Calculations on NTa2 in P-31m with r2SCAN+rVV10 yield a magnetic moment of 0.00 μ_B/atom. Calculations on Ga16La7O36Zr in P1 with r²SCAN (remark: the magnetic order is undecided) yield a magnetic moment of 0.02 μ_B/atom. With HSE, we obtain for BaLa2O4 in Pnma a magnetic moment of 0.00 μ_B/atom. With r²SCAN, we obtain for ordered PtSe0.25S0.75 in P-4m2 a magnetic moment of 0.00 μ_B/atom. Calculations on Zr2TcSi2 in P4/mbm with r²SCAN (remark: the magnetic order is undecided) yield a magnetic moment of 0.05 μ_B/atom. Calculations on PtS in R-3m with r2SCAN+rVV10 yield a magnetic moment of 0.00 μ_B/atom. Calculations on Ga4La3Mg7 in C2/m with r²SCAN yield a magnetic moment of 0.00 μ_B/atom. With r²SCAN, we obtain for RhTi7 in Im-3m a magnetic moment of 0.00 μ_B/atom. Calculations on Na2O13Ti6 in C2/m with HSE yield a magnetic moment of 0.00 μ_B/atom. Calculations on AlIn15O48Sc16 in R3 with r2SCANh yield a magnetic moment of 0.00 μ_B/atom. With r²SCAN, we obtain for sylvanite (AgAuTe4) a magnetic moment of 0.00 μ_B/atom. With r²SCAN, we obtain for Cu2GeMgSe4 in I-4 a magnetic moment of 0.00 μ_B/atom. With r²SCAN, we obtain for In12La3Zr in P4/mmm a magnetic moment of 0.00 μ_B/atom. Calculations on BFe4Lu in P6/mmm with r²SCAN yield a magnetic moment of 1.40 μ_B/atom. Experiment gives BFe4Lu (P6/mmm) a saturation moment per atom of 0.87 μB (CeCo4B type, 4.2 K). With r²SCAN, we obtain for Pt15Se16W in Fmm2 a magnetic moment of 0.00 μ_B/atom. Calculations on GdLaN2 in R-3m with r2SCAN+rVV10 (remark: the magnetic order is undecided) yield a magnetic moment of 1.75 μ_B/atom. With r²SCAN, we obtain for O6ReSb in P4/mmm a magnetic moment of 0.00 μ_B/atom. Calculations on Li2Se3Sn2 in P2_1/c with r2SCAN+rVV10 yield a magnetic moment of 0.00 μ_B/atom. Calculations on AgAlCdTe3 in C222_1 with r2SCAN+rVV10 yield a magnetic moment of 0.00 μ_B/atom. With r²SCAN, we obtain for La4Mg3O9 in Cc a magnetic moment of 0.00 μ_B/atom. Calculations on MoNi8 in I4/mmm with r²SCAN yield a magnetic moment of 0.20 μ_B/atom. Calculations on Ca2Ga2O2Se3 in Pbcn with HSE yield a magnetic moment of 0.00 μ_B/atom. With r²SCAN, we obtain for CaZr63 in Im-3m (remark: the magnetic order is undecided) a magnetic moment of 0.04 μ_B/atom. Calculations on HgPb5Th2 in Pbam with r²SCAN yield a magnetic moment of 0.00 μ_B/atom. With r2SCAN+rVV10, we obtain for Ga2Se6Zn3 in C2 a magnetic moment of 0.00 μ_B/atom. With r2SCAN+rVV10, we obtain for MoNb3Se8 in Pm a magnetic moment of 0.00 μ_B/atom. Calculations on O5S2Sm2Ti2 in I4/mmm with r2SCAN+rVV10 (remark: 4f moments left out) yield a magnetic moment of 0.00 μ_B/atom. With r²SCAN, we obtain for Ca5Ga2As6 in Pbam a magnetic moment of 0.00 μ_B/atom. Calculations on Ca2O8Se3 in P-1 with r2SCAN+rVV10 yield a magnetic moment of 0.00 μ_B/atom. With r²SCAN, we obtain for BeO60Ti24Zn11 in Imm2 a magnetic moment of 0.00 μ_B/atom. With r²SCAN, we obtain for C2GdKO6 in P3m1 a magnetic moment of 0.00 μ_B/atom. With r2SCAN+U, we obtain for Cr2Li3O6V in C2/m (remark: the magnetic order is undecided) a magnetic moment of 0.33 μ_B/atom.